| crystal | system | method | remark | E$_{form}$ (ref. H$_{2}$(g)) [eV] |
|---|---|---|---|---|
| atomic H adsorbed on Ni/Si-terminated NiSi(111) precovered with 1.9 (Cp) per nm² | 1.54 nm² surface supercell | RPBE//rev-vdW-DF2 | the same calculation in rev-vdW-DF2 missed its lab check on clean surfaces | -0.59 |